Task: estimate the HSE06-D3(BJ)//r²SCAN+rVV10 result for the reaction Si* + NbCl5(g) → [1 Nb in Si's place, with 1 Cl adsorbed]* + SiCl4(g) at a top Si atom (originally bonded to 4 O) on amorphous SiO2 with 1.4 free OH per nm² (1.45 nm² cell) (remark: not checked against measurements; a state may be metastable; one patch of a glass that a learned potential made; the site is in a strained three-membered ring; the surface is metastable, as it has a lower form).
Answer: ΔE_rxn of the conversion -0.16 eV